Simulation summary

[PET-OMat-S (machine-learned potential)] AgAuCuGa2 (Fmm2): ΔH_mix relative to Ag2CuGa2 (I4mm) and Au2CuGa2 (I4mm) = -12.58 meV atom⁻¹
[r2SCAN+SOC] AgAu3Cu2Ga4 (Amm2) (remark: doubtful: it includes the strain energy of another functional's geometry): ΔH_mix relative to Ag2CuGa2 (I4mm) and Au2CuGa2 (I4mm) = -4.388 meV atom⁻¹